TiN(111), with a full layer of O in the places of the next N, and H on one O in three, surface O atom (bonded to 3 Ti; accepting an H bond from N; 0.1 Å below the adsorbate-free surface's top heavy atom) beside reacted N2H4 (turned into H5N2 (with H from the slab, with no bond to the surface)), coverage 1.08 per nm² by r²SCAN on r²SCAN+rVV10 geometries (remark: an idealized termination; other products may be lower) => Bader charge of O (ground state) -1.27 e, Bader charge of O (with the core hole, counting its charge) -0.83 e
α-cristobalite SiO2 (101) with silanol number αOH = 4.9 nm⁻² (single silanols), surface O atom (bonded to Si, and to Si of the adsorbate; level with the adsorbate-free surface's top heavy atom) beside the adsorbed product of the step O-SiMe2(NMe2)* + H → O-SiMe(NMe2)(CH2)* + H2 (earlier: SiMe2(NMe2)2 binds at O-H and loses NMe2 as HNMe2), surface concentration Γ = 0.61 nm⁻² by r²SCAN on r²SCAN+rVV10 geometries (remark: the product may have lower forms) => Bader charge of O (ground state) -1.63 e, Bader charge of O (with the core hole, counting its charge) -0.91 e
InGaZnO4 [P2/m], Vac_O–N_O pair, +1 charge state, Ga and Zn arranged in ordered rows, O site with distances O–Ga 1.88–2.15 Å (×2) and O–Zn 1.97 Å (×2) by r²SCAN => Bader charge of O (one atom 3.1 Å from the defect's centre) -1.30 e, Bader charge of O (one atom 3.5 Å from the defect's centre) -1.31 e, Bader charge of O (mean over 2 atoms 3.9 Å from the defect's centre) -1.27 e, Bader charge of O (one atom 4.3 Å from the defect's centre) -1.28 e
(0001) face of hexagonal-phase La2O3 after hydroxylation, with OH at an areal density of 10.0 nm⁻², surface O atom (bonded to H and 2 La; accepting an H bond from O; level with the surface's top heavy atom) by r²SCAN on r²SCAN+rVV10 geometries (remark: one of several forms of this termination; the surface is metastable, as it has a lower form) => Bader charge of O (ground state) -1.32 e
OH-terminated amorphous Al2O3 (7.2 OH nm⁻²), O atom (bonded to C, and to Al of the surface) of intact adsorbed MeCHO, surface concentration Γ = 0.90 nm⁻² by r²SCAN on r²SCAN+rVV10 geometries (remark: one small patch, and a learned potential made the glass; the surface is metastable, as it has a lower form; at best metastable, as a reacted form is lower) => Bader charge of O (ground state) -1.24 e
HfZrO4 [Pc], Sb on Hf's site, polar orthorhombic phase, Hf and Zr in alternate (001) planes, charge +1, atom: O with 1 Sb at 1.96 Å, 1 Hf at 2.22 Å and 1 Zr at 2.27 Å, 2.0 Å from the defect by r²SCAN => Bader charge of O (ground state) -1.29 e, change in the Bader charge of O (from the perfect crystal) 0.03 e
adsorbate-free Cu (111) facet, O atom (bonded to S) of intact adsorbed MeSO3H, surface concentration Γ = 1.14 nm⁻² by r²SCAN on r²SCAN+rVV10 geometries => Bader charge of O (ground state) -1.30 e, Bader charge of O (with the core hole, counting its charge) -0.76 e, adsorbate's gain of Bader electrons with the core hole (which overstates the charge transfer) 0.40
monoclinic HfO2 [P21/c], O_i–W_Hf pair, charge 0, atom: O with 1 W at 1.97 Å, 2 Hf at 2.22 to 2.28 Å and 4 O at 2.26 to 2.51 Å, part of the defect by r²SCAN => Bader charge of O (ground state) -1.16 e
c-BN, H_i–O_N pair, charge 0, atom: O with 3 B at 1.55 Å, part of the defect by r²SCAN => Bader charge of O (ground state) -1.58 e
Cu2O [Pn-3m], Vac_Cu defect, defect charge of -1 by r²SCAN => Bader charge of O (mean over 2 atoms 1.6 Å from the defect's centre) -1.04 e, Bader charge of Cu (mean over 6 atoms 2.9 Å from the defect's centre) 0.53 e, Bader charge of Cu (mean over 6 atoms 3.0 Å from the defect's centre) 0.57 e, Bader charge of O (mean over 2 atoms 3.5 Å from the defect's centre) -1.10 e
(0001)-oriented wurtzite-phase ZnO, surface-hydroxylated to 5.6 bridging OH groups/nm², O atom (in C2H3O2; bonded to C, and to Zn of the surface; one of 2 alike) of reacted acetic acid (split into C2H3O2 (on Zn) and H (on O)), surface concentration Γ = 0.92 nm⁻² by r²SCAN on r²SCAN+rVV10 geometries (remark: the slab has an unscreened polarization field; other products may be lower) => Bader charge of O (ground state) -1.26 e, Bader charge of O (with the core hole, counting its charge) -0.73 e, adsorbate's gain of Bader electrons with the core hole (which overstates the charge transfer) 0.19, range of the initial-state O 1s shifts over the like atoms (highest less lowest) 0.18 eV
monoclinic ZrO2, Vac_Zr–Vac_O pair, -2 charge state, on the oxygen site with 3 zirconium neighbors between 2.05 and 2.16 Å by r²SCAN => Bader charge of O (one atom 3.4 Å from the defect's centre) -1.30 e, Bader charge of Zr (mean over 2 atoms 3.8 Å from the defect's centre) 2.62 e, Bader charge of O (one atom 4.1 Å from the defect's centre) -1.37 e, Bader charge of Zr (one atom 4.3 Å from the defect's centre) 2.66 e
adsorbate-free Al (111) facet, O atom (in CO; bonded to C) of the adsorbed product of the step Ru(dmbd)(CO)3 → Ru(dmbd)(CO)2* + CO* (dmbd = 2,3-dimethylbutadiene), surface concentration Γ = 0.91 nm⁻² by r²SCAN on r²SCAN+rVV10 geometries (remark: the product may have lower forms) => Bader charge of O (ground state) -1.13 e, Bader charge of O (with the core hole, counting its charge) -0.74 e, adsorbate's gain of Bader electrons with the core hole (which overstates the charge transfer) 1.16
rutile SnO2 [P42/mnm], N on O's site next to interstitial H, charge 0 by r²SCAN => Bader charge of O (mean over 2 atoms 3.5 Å from the defect's centre) -1.29 e
amorphous SiO2 capacitor with W(110) electrodes and 1.8 excess O atoms per nm², O atom (bonded to 1 Si at 1.67 Å and 1 W at 1.91 Å with an angle of 103°; 2.1 Å into the amorphous SiO2 from the electrode's outer plane) in a stack by r²SCAN (remark: one small model of the interface; the stack has a lower, rebuilt form) => Bader charge of O (ground state) -1.38 e, gain of electrons on the atom with a core hole (in the bands within about 1 eV of the Fermi level) -0.04
clean Si0.5Ge0.5(100)-p(2×2) with buckled dimers, O atom (bonded to C, and to Si of the surface) of intact adsorbed acetic acid, surface concentration Γ = 0.82 nm⁻² by r²SCAN on r²SCAN+rVV10 geometries (remark: one random arrangement of the alloy; less sure, as electrons probably drifted into a level that the hole pulls down) => Bader charge of O (with the core hole, counting its charge) -0.82 e, adsorbate's gain of Bader electrons with the core hole (which overstates the charge transfer) 0.33
TiAl [P4/mmm], O at a vacancy trap on the Al sublattice, O coordinated by 1 Al and 4 Ti, one Ti displaced from its lattice site onto the Al sublattice by r²SCAN (remark: run without spin, though r2SCAN would give the crystal moments) => Bader charge of O -1.56 e, Bader volume of O 12.0 Å³
p(2×2) asymmetric-dimer reconstruction of clean Si(100), O atom (in OS; bonded to S, and to Si of the surface) of reacted SOCl2 (split into OS (on Si) and 2 × Cl (on Si)), surface concentration Γ = 0.85 nm⁻² by r²SCAN on r²SCAN+rVV10 geometries (remark: other products may be lower) => Bader charge of O (ground state) -1.32 e, Bader charge of O (with the core hole, counting its charge) -0.81 e, adsorbate's gain of Bader electrons with the core hole (which overstates the charge transfer) 0.44
cubic In2O3, O_i defect, charge -2, atom: O with 4 In at 2.14 to 2.21 Å and 6 O at 2.56 to 2.61 Å, part of the defect by r²SCAN => Bader charge of O (ground state) -1.27 e, change in the Bader charge of O (from the perfect crystal) 0.02 e
monoclinic Ga2O3, Ca_Ga defect, charge -1, on the Ga site with 6 O at 1.94 to 2.07 Å, atom: O with 2 Ga at 1.79 Å and 1 Ca at 2.16 Å, 2.2 Å from the defect by r²SCAN => Bader charge of O (ground state) -1.33 e, change in the Bader charge of O (from the perfect crystal) -0.03 e
Ru(0001), with a quarter layer of O in hcp hollows (2×2), surface O atom (bonded to 2 Ru, and to C of the adsorbate; 0.6 Å above the adsorbate-free surface's top heavy atom) beside intact adsorbed benzaldehyde, coverage 0.99 per nm² by r²SCAN on r²SCAN+rVV10 geometries (remark: a bond of the surface opens) => Bader charge of O (ground state) -1.01 e, Bader charge of O (with the core hole, counting its charge) -0.69 e
adsorbate-free Rh (111) facet, O atom (in C8H10O2Ru; bonded to C; one of 2 alike) of the adsorbed product of the step Ru(dmbd)(CO)3 → Ru(dmbd)(CO)2* + CO* (dmbd = 2,3-dimethylbutadiene), surface concentration Γ = 1.01 nm⁻² by r²SCAN on r²SCAN+rVV10 geometries (remark: the product may have lower forms) => Bader charge of O (ground state) -1.16 e, Bader charge of O (with the core hole, counting its charge) -0.75 e, adsorbate's gain of Bader electrons with the core hole (which overstates the charge transfer) 0.83, range of the initial-state O 1s shifts over the like atoms (highest less lowest) 0.20 eV
zircon-type HfSiO4, Sb_Hf defect, charge -1, atom: O with 1 Si at 1.61 Å, 1 Hf at 2.16 Å and 1 Sb at 2.24 Å, 2.2 Å from the defect by r²SCAN => Bader charge of O (ground state) -1.49 e, change in the Bader charge of O (from the perfect crystal) -0.01 e
AlN(10-10), with one NH2 on each top Al and one H on each top N, O atom (in C3H9AlNO; bonded to C and Al; accepting 2 H bonds from N) of the adsorbed product of the step N-AlMe(OiPr)* + NH3 → N-Al(NH2)(OiPr)* + CH4 (earlier: AlMe2(OiPr) monomer binds at N-H and loses Me as CH4), coverage 1.08 per nm² by r²SCAN on r²SCAN+rVV10 geometries (remark: the product may have lower forms) => Bader charge of O (ground state) -1.38 e, Bader charge of O (with the core hole, counting its charge) -0.79 e, adsorbate's gain of Bader electrons with the core hole (which overstates the charge transfer) 0.15
ZrO2 (amorphous) contacted on both sides by TiN(001), O atom (bonded to 2 Zr at 1.99 to 2.16 Å and 1 Ti at 2.03 Å; 2.0 Å into the amorphous ZrO2 from the electrode's outer plane) in a stack by r²SCAN (remark: one small model of the interface; the stack has a lower, rebuilt form) => Bader charge of O (ground state) -1.29 e, gain of electrons on the atom with a core hole (in the bands within about 1 eV of the Fermi level) -0.01